Calculated properties

PET-OMat-S (machine-learned potential) gives ZnSn2Se3 (I4/mmm, No. 139) a lowest optical phonon at the zone centre (negative if imaginary) of -104.6 cm⁻¹.
PET-OMat-S (machine-learned potential) predicts that Sr4SbAsBr2 (P2_1/m, No. 11) has a lowest optical phonon at the zone centre (negative if imaginary) of 28.42 cm⁻¹.
r2SCAN meta-GGA predicts that Sr2HfFeO6 (Fm-3m, No. 225) has a lowest optical phonon at the zone centre (negative if imaginary) of -27.95 cm⁻¹.
DFT (PBEsol) gives Ir6InAl (P4/mmm, No. 123) a lowest optical phonon at the zone centre (negative if imaginary) of 69.56 cm⁻¹.
PET-MAD-S 1.6 (machine-learned potential) predicts that BaAgF6 (C2/m) has a lowest optical phonon at the zone centre (negative if imaginary) of -56.12 cm⁻¹.
SevenNet-l3i5 (machine-learned potential) gives Ga4GeO4 (Cmc2_1, No. 36) a lowest optical phonon at the zone centre (negative if imaginary) of 52.67 cm⁻¹.
PET-OMat-S (machine-learned potential) gives Ta2Al3Ti2 (R-3m, No. 166) a lowest optical phonon at the zone centre (negative if imaginary) of 87.47 cm⁻¹.
r2SCAN meta-GGA predicts that a sheet of HfZrS2Te2 (+1.5% uniaxial strain in its plane, at right angles to a shortest lattice vector, other dimensions held) (remark: doubtful: the k-mesh, or the interpolation on it, may be too coarse) has a lowest optical phonon at the zone centre (negative if imaginary) of -127.6 cm⁻¹.
rVV10 predicts that crystalline borazine (BNH2) (at p = 1 GPa) has a lowest optical phonon at the zone centre (negative if imaginary) of 57.78 cm⁻¹.
SevenNet-0 (machine-learned potential) gives BaLi4GeSi2 (P4/mmm, No. 123) (remark: doubtful: it relaxed to a cell whose proportions differ from the given one's by over 8%) a lowest optical phonon at the zone centre (negative if imaginary) of 68.76 cm⁻¹.
MACE-MPA-0 (machine-learned potential) gives Mg4CuO5 (I4/m) a lowest optical phonon at the zone centre (negative if imaginary) of 185.0 cm⁻¹.
SevenNet-0 (machine-learned potential) predicts that ErAlP2O8 (I-4m2, No. 119) has a lowest optical phonon at the zone centre (negative if imaginary) of -83.58 cm⁻¹.
PET-MAD-S 1.6 (machine-learned potential) predicts that Mg2Cd3SeTe4 (Cm, No. 8) has a lowest optical phonon at the zone centre (negative if imaginary) of 30.54 cm⁻¹.
SevenNet-0 (machine-learned potential) gives Cu2HgSiSTe3 (Cm) a lowest optical phonon at the zone centre (negative if imaginary) of 26.86 cm⁻¹.
DFT (PBEsol) gives CaZrN2O8 (P-3, No. 147) a lowest optical phonon at the zone centre (negative if imaginary) of -70.35 cm⁻¹, a mean electronic relative permittivity of 3.941, a long-wavelength refractive index (mean over directions) of 1.985 and a birefringence (extraordinary less ordinary index) of 0.024.
DFT (PBEsol) predicts that Rh7Zn (Fm-3m, No. 225) has a lowest optical phonon at the zone centre (negative if imaginary) of 118.1 cm⁻¹.
MACE-MPA-0 (machine-learned potential) predicts that Sn5GeSi4 (Cm, No. 8) has a lowest optical phonon at the zone centre (negative if imaginary) of 43.04 cm⁻¹.
BEEF-vdW predicts that PbHgS2 (P4/mmm, No. 123) has a lowest optical phonon at the zone centre (negative if imaginary) of 19.84 cm⁻¹.
DFT (PBEsol) predicts that Sr4In5La (P4/mmm, No. 123) has a lowest optical phonon at the zone centre (negative if imaginary) of 37.79 cm⁻¹.
MACE-MPA-0 (machine-learned potential) predicts that VCo2Al (P4/mmm, No. 123) has a lowest optical phonon at the zone centre (negative if imaginary) of 106.3 cm⁻¹.
PET-MAD-S 1.6 (machine-learned potential) predicts that cesium tetrafluoroantimonate(III) (CsSbF4) (C2, No. 5) has a lowest optical phonon at the zone centre (negative if imaginary) of 54.33 cm⁻¹.
MACE-MPA-0 (machine-learned potential) gives FeCoPtPd (Pmmm, No. 47) a lowest optical phonon at the zone centre (negative if imaginary) of 106.6 cm⁻¹.
DFT (PBEsol) gives BeCd3S2Te2 (R3m, No. 160) a lowest optical phonon at the zone centre (negative if imaginary) of 23.28 cm⁻¹.
PET-OMat-S (machine-learned potential) predicts that Rb2PbSn2Se4 (C2/m, No. 12) has a lowest optical phonon at the zone centre (negative if imaginary) of 26.56 cm⁻¹.